First-principles data

compound, symmetry, system, functional, remark, result, observed
orthorhombic LaYAl₂O₆, "Imm2, no. 44", under biaxial strain of +0.5% in the (001) plane, HSE06@PBE, -, calculated bandgap energy 6.1 eV, -
tetragonal Mn₃SnC, "P4̄m2, no. 115", -, MACE-MPA-0 (machine-learned potential), -, volume per atom 12 Å3/atom, -
demicheleite-(I) (bismuth sulfide iodide), -, "uniaxially strained by -4.5% along [100], zero transverse strain", rev-vdW-DF2, -, harmonic average of the effective mass of holes over crystal directions 0.995 m_e; total energy per atom referenced to zero strain 8.664 meV per atom; uniaxial normal stress (compression negative) -2.122 GPa, -
SnGe, I-4m2, -, DFT (r2SCAN), -, volume per atom 29 Å3/atom, -
SnSiO4, C2, -1.2% biaxial strain in the (010) plane, HSE06@PBE, -, calculated minimum direct band gap 4.202 eV, -
tetragonal SrPbTi₂O₆, "P4/mmm, no. 123", with the lattice vectors of SrCaTi₂O₆, DFT (PBEsol), -, C33 383.4 GPa; C44 112.3 GPa; Hill-averaged Poisson ratio 0.268; longitudinal wave velocity of the polycrystalline aggregate 7.290 km s⁻¹; transverse sound velocity v_t of the polycrystalline aggregate 4.103 km s⁻¹; elastic Debye temperature θ_D 601.1 K, -
SiSn, Pm-3m, -, DFT (PBE), doubtful: it includes the strain energy of another functional's geometry, E − E(Pmma) 317.9 meV per atom, -
GeGaSbTe₄, -, free-standing 2D crystal, SevenNet-0 (machine-learned potential), -, E_form -0.2 eV atom⁻¹, -
orthorhombic NaHZnSiO₄, "P2₁2₁2₁, no. 19", under biaxial strain of +2.25% in the (100) plane, PET-OMAD-S (machine-learned potential), -, volume per atom 12 Å3/atom, -
monoclinic ordered Si₀.₅Ge₀.₅, "C2/c, no. 15", -, HSE06@PBE, -, calculated bandgap energy 1.1 eV, "Si0.5Ge0.5 (alloy, amorphous): optical gap 1.43 eV (film, hydrogenated a-Si,Ge:H, about 50 at.% Ge, magnetron sputtered, Tauc plot)"
orthorhombic MoGeSi, "Pnma, no. 62", -, DFT (PBEsol), -, volume per atom 15 Å3/atom, -
rhombohedral ordered CdSe₀.₅Te₀.₅, "R3m, no. 160", under biaxial strain of -1% in the (0001) plane, r²SCAN+rVV10, -, volume per atom 31 Å3/atom, -